Simulation summary

one F atom replacing one O atom in amorphous In-Ga-Zn oxide (In:Ga:Zn atomic ratio 1:1:4) (at an O site originally bonded to Ga at 1.82 Å, Zn at 1.89 Å, Zn at 1.92 Å) was studied in DD-PBE0 (remark: a learned potential made the glass; not checked against measurements; one site in one model), where its Fermi level, counted upwards from the conduction band minimum, at which the ion takes two electrons and parts into a neutral O vacancy and a distant ion (charge +1) equals 0.07 eV.

Within r²SCAN, one Cl atom replacing one O atom in amorphous In-Ga oxide (In:Ga atomic ratio 2:1) (at an O site originally bonded to Ga at 1.85 Å, In at 2.17 Å, In at 2.18 Å, Ga at 2.23 Å) (remark: a learned potential made the glass; not checked against measurements; one site in one model) is found to have a Fermi level, counted upwards from the conduction band minimum, at which the ion takes two electrons and parts into a neutral O vacancy and a distant ion (charge +1) of 0.70 eV.

F on O's site in amorphous In-Zn oxide (In:Zn = 1:5) (at an O site originally bonded to Zn at 1.94 Å, Zn at 1.94 Å, Zn at 2.03 Å, Zn at 2.14 Å) was studied in HSE06 (remark: a learned potential made the glass; not checked against measurements; one site in one model), where its Fermi level, counted upwards from the conduction band minimum, at which the ion takes two electrons and parts into a neutral O vacancy and a distant ion (charge +1) equals 0.76 eV.

F on O's site in amorphous In-Ga-Zn oxide (In:Ga:Zn = 1:4:1) (at an O site originally bonded to Ga at 1.83 Å, Ga at 1.92 Å, Ga at 2.15 Å) was studied in HSE06 (remark: a learned potential made the glass; not checked against measurements; one site in one model), where its Fermi level, counted upwards from the conduction band minimum, at which the ion takes two electrons and parts into a neutral O vacancy and a distant ion (charge +1) equals 0.27 eV.